Simulation summary

crystal, symmetry, theory, remark, V/N [Å³/atom]
ordered In0.75Al0.25Sb0.25P0.75, #25, MACE-MPA-0 (machine-learned potential), -, 27.1
Hf2TiC2O, #139, DFT-PBEsol, -, 11.4
ordered InSe0.75S0.25, #4, PET-MAD-S 1.6 (machine-learned potential), doubtful: it relaxed to a cell whose proportions differ from the given one's by over 8%, 26.8
MoGeSi, I4mm, DFT-PBE, -, 14.4
Bi4TeSe2, #12, GFN1-xTB (tight binding), -, 28.7
BiSbTe3, #160, r2SCAN+rVV10, -, 33.9
NbMoSi3C5, #8, DFT-r2SCAN, -, 11.6
ordered Zn0.5Hg0.5S, #115, PBE+D3, -, 22.4
Hf2ZrC3, P-3m1, MACE-MPA-0 (machine-learned potential), -, 12.8
TiSnSe, #156, MACE-MPA-0 (machine-learned potential), -, 21.6
WMo2, #12, DFT-PBEsol, -, 15.5
BaTeS2, #113, DFT-r2SCAN, -, 27.6